Computed values

Within HSE06 hybrid DFT, an O atom (bonded to 3 Si at 1.75 to 1.78 Å; 1.8 Å from the defect's centre; 4.0 Å into the amorphous SiO2 from the interface at the Si face (0001) of 4H-SiC) at a Si dangling bond (backed by three O) (charge +1; 4.3 Å into the amorphous SiO2 from the interface at the Si face (0001) of 4H-SiC) in a stack of 4H-SiC slab with SiO2-covered polar surfaces (remark: one small model of the interface) is found to have a ground-state IAO charge of O of -0.86 e. An O atom (bonded to 2 Si at 1.63 to 1.67 Å with an angle of 130°; 3.3 Å from the defect's centre; 1.1 Å into the amorphous SiO2 from the Si/SiO2 interface at the channel's lower face) at a Si dangling bond (backed by three Si) (charge 0; spin moment 1 μB; 0.6 Å into the Si from the Si/SiO2 interface at the channel's lower face) in a stack of HfO2/SiO2 on Si(001) (model 2) was studied in HSE06 hybrid DFT (remark: one small model of the interface), where its ground-state IAO charge of O equals -0.89 e. Within HSE06 hybrid DFT, an O atom (bonded to 2 Si at 1.64 to 1.67 Å with an angle of 120°; 1.5 Å from the defect's centre; 0.2 Å into the Si from the interface) at a Si vacancy (charge -1; spin moment 1 μB; 1.0 Å into the Si from the interface) in a stack of SiO2/Si(110) interface (remark: one small model of the interface) is found to have a ground-state IAO charge of O of -0.90 e. Within HSE06 hybrid DFT, an O atom (bonded to 1 H at 1.02 Å and 2 Al at 1.75 to 1.81 Å; bonded to the added H; 3.6 Å into the amorphous Al2O3 from the interface) at interstitial H (charge +1; 4.1 Å into the amorphous Al2O3 from the interface) in a stack of amorphous Al2O3 on amorphous In3GaZn2O8 (remark: one small model of the interface; includes a wider rearrangement of the stack) is found to have a ground-state IAO charge of O of -0.81 e. Within HSE06 hybrid DFT, an O atom (bonded to 1 Ge at 1.76 Å and 3 Hf at 2.21 to 2.60 Å; 0.9 Å into the amorphous HfO2 from the interface) in a stack of HfO2/Ge(001) interface (remark: one small model of the interface) is found to have a ground-state IAO charge of O of -0.79 e. An O atom (bonded to 2 Si at 1.62 Å with an angle of 146°; 2.5 Å into the amorphous SiO2 from the Si/SiO2 interface at the channel's upper face) in a stack of Hf0.5Zr0.5O2/SiO2 on Si(001) was studied in HSE06 hybrid DFT (remark: one small model of the interface), where its ground-state IAO charge of O equals -0.92 e. An O atom (bonded to 1 Si at 1.64 Å and 2 Al at 1.87 to 1.92 Å; 0.5 Å into the amorphous SiO2 from the SiO2/Al2O3 interface nearest the channel's lower face) in a stack of Al2O3 on Si(001) with an interfacial SiO2 layer was studied in HSE06 hybrid DFT (remark: one small model of the interface), where its ground-state IAO charge of O equals -0.89 e. Within HSE06 hybrid DFT, an O atom (bonded to 1 Si at 1.61 Å and 2 Zr at 2.11 to 2.27 Å; 0.4 Å into the amorphous SiO2 from the SiO2/ZrO2 interface nearest the channel's lower face) in a stack of ZrO2/SiO2 on Si(001) (remark: one small model of the interface) is found to have a ground-state IAO charge of O of -0.86 e. Within HSE06 hybrid DFT, an O atom (bonded to 1 Si at 1.63 Å and 1 Hf at 1.99 Å with an angle of 103°; 2.2 Å from the defect's centre; 0.5 Å into the amorphous SiO2 from the interface) at interstitial H (charge -1; 1.3 Å into the amorphous SiO2 from the interface) in a stack of m-HfO2(001)/a-SiO2 heterostructure (remark: one small model of the interface) is found to have a ground-state IAO charge of O of -0.88 e. Within HSE06 hybrid DFT, an O atom (bonded to 1 Ga at 1.90 Å and 2 Hf at 2.01 to 2.05 Å; 0.7 Å into the amorphous HfO2 from the interface) in a stack of a-HfO2 on a-InGa3Zn2O8 (remark: one small model of the interface) is found to have a ground-state IAO charge of O of -0.75 e. Within HSE06 hybrid DFT, an O atom (bonded to 2 Si at 1.59 to 1.60 Å with an angle of 148°; 5.6 Å into the amorphous SiO2 from the interface) in a stack of SiO2 on GaN(1-100) (remark: one small model of the interface) is found to have a ground-state IAO charge of O of -0.92 e. Within HSE06 hybrid DFT, an O atom (bonded to 3 Al at 1.79 to 1.87 Å; 2.1 Å from the defect's centre; 2.0 Å into the amorphous Al2O3 from the interface) at an O vacancy with added 2 H (charge +2; 1.2 Å into the amorphous Al2O3 from the interface) in a stack of amorphous Al2O3 on amorphous InGaZn4O7 (remark: one small model of the interface; includes a wider rearrangement of the stack) is found to have a ground-state IAO charge of O of -0.91 e. Within HSE06 hybrid DFT, an O atom (bonded to 3 Al at 1.78 to 2.01 Å and 1 Hf at 2.66 Å; 2.4 Å from the defect's centre; 1.5 Å into the amorphous Al2O3 from the interface) at an O vacancy (charge 0; 0.3 Å into the amorphous Al2O3 from the interface) in a stack of amorphous HfO2 on amorphous Al2O3 (remark: one small model of the interface) is found to have a ground-state IAO charge of O of -0.89 e. An O atom (bonded to 4 Al at 1.81 to 1.99 Å; 3.9 Å from the defect's centre; 3.2 Å into the amorphous Al2O3 from the interface) at an O vacancy (charge +2; 5.8 Å into the amorphous Al2O3 from the interface) in a stack of Al2O3-covered, cation-terminated In0.5Ga0.5As(001) was studied in HSE06 hybrid DFT (remark: one small model of the interface; the alloy is an ordered stand-in; atoms move off their sites), where its ground-state IAO charge of O equals -0.89 e. Within HSE06 hybrid DFT, an O atom (bonded to 2 Si at 1.61 to 1.62 Å with an angle of 158°; 0.2 Å into the Si0.75Ge0.25 from the interface) in a stack of SiO2 on fully relaxed (001) Si0.75Ge0.25 (remark: one small model of the interface; the alloy is an ordered stand-in) is found to have a ground-state IAO charge of O of -0.92 e. An O atom (bonded to 1 H at 0.98 Å, 1 Ga at 1.93 Å and 1 In at 2.24 Å; bonded to the added H; 6.1 Å into the amorphous In3GaZn2O8 from the interface) at Sn on In's site with added H (charge +2; 4.4 Å into the amorphous In3GaZn2O8 from the interface) in a stack of a-HfO2 on a-In3GaZn2O8 was studied in HSE06 hybrid DFT (remark: one small model of the interface), where its ground-state IAO charge of O equals -0.79 e. An O atom (bonded to 2 Si at 1.62 to 1.64 Å with an angle of 131°; 0.2 Å from the defect's centre; 3.2 Å into the amorphous Si4O5N2 from the interface) at an N vacancy (charge -1; 3.0 Å into the amorphous Si4O5N2 from the interface) in a stack of Si4O5N2/Si(001) interface was studied in HSE06 hybrid DFT (remark: one small model of the interface; atoms move off their sites), where its ground-state IAO charge of O equals -0.92 e. Within HSE06 hybrid DFT, an O atom (bonded to 2 Si at 1.59 to 1.60 Å with an angle of 153°; 2.0 Å into the amorphous SiO2 from the interface) in a stack of m-ZrO2(001)/a-SiO2 heterostructure (remark: one small model of the interface) is found to have a ground-state IAO charge of O of -0.93 e. An O atom (bonded to 1 Al at 1.84 Å and 2 Zr at 2.06 to 2.10 Å; 1.7 Å from the defect's centre; 1.3 Å into the amorphous ZrO2 from the interface) at an O vacancy (charge +2; 1.7 Å into the amorphous ZrO2 from the interface) in a stack of a-ZrO2 on a-Al2O3 was studied in HSE06 hybrid DFT (remark: one small model of the interface; includes a wider rearrangement of the stack), where its ground-state IAO charge of O equals -0.80 e. An O atom (bonded to 4 Hf at 2.06 to 2.30 Å; 5.9 Å into the amorphous HfO2 from the interface) in a stack of amorphous HfO2 on monolayer WS2 was studied in HSE06 on HSE06+D3(BJ) geometries (remark: one small model of the interface), where its ground-state IAO charge of O equals -0.76 e. Within HSE06 hybrid DFT, an O atom (bonded to 2 Si at 1.64 to 1.66 Å with an angle of 138°; 2.1 Å into the amorphous SiO2 from the interface) in a stack of SiO2 on the Si3N4 substrate in model 2 (remark: one small model of the interface) is found to have a ground-state IAO charge of O of -0.91 e. Within HSE06 hybrid DFT, an O atom (bonded to 2 Si at 1.60 Å with an angle of 166°; 1.3 Å into the amorphous SiO2 from the interface) in a stack of model 2 of the amorphous SiO2/amorphous InGaZnO4 heterostructure (remark: one small model of the interface) is found to have a ground-state IAO charge of O of -0.91 e. Within HSE06 hybrid DFT, an O atom (bonded to 3 Al at 1.81 to 1.98 Å; 4.8 Å from the defect's centre; 1.0 Å into the amorphous Al2O3 from the interface) at an O vacancy (charge 0; 2.0 Å into the amorphous Al2O3 from the interface) in a stack of a-Al2O3 on a-InGaZnO4 (remark: one small model of the interface; includes a wider rearrangement of the stack) is found to have a ground-state IAO charge of O of -0.88 e. Within HSE06 hybrid DFT, an O atom (bonded to 1 Zr at 1.89 Å and 1 Hf at 1.94 Å with an angle of 124°; 5.1 Å from the defect's centre; 0.1 Å into the orthorhombic Hf0.5Zr0.5O2 from the interface) at an O vacancy (charge 0; 0.7 Å into the amorphous SiO2 from the interface) in a stack of orthorhombic Hf0.5Zr0.5O2(100) on amorphous SiO2 (remark: one small model of the interface; the alloy is an ordered stand-in; atoms move off their sites) is found to have a ground-state IAO charge of O of -0.66 e.